Calculated properties

DFT-r2SCAN predicts that Mg4PdPt5 (space group Pmmm, no. 47) has an unscreened Drude ħω_p of 5.60 eV, a smallest principal Drude plasma energy ħω_p of 4.21 eV, a plasmonic FOM (−Re ε/Im ε) at 633 nm of 0.37, a fraction of incident sunlight absorbed by an opaque specimen of 32 %, a daylight transmittance of a 10 nm film of 25 % and a width of the hyperbolic region of 0.00 eV. r2SCAN + spin-orbit coupling predicts that KCdCrF6 (space group P-31c, no. 163) has a m_orb(Cr) for M ∥ c of -0.026 μB and an orbital moment μL of Cr with magnetisation parallel to [1 −1 0] of -0.026 μB.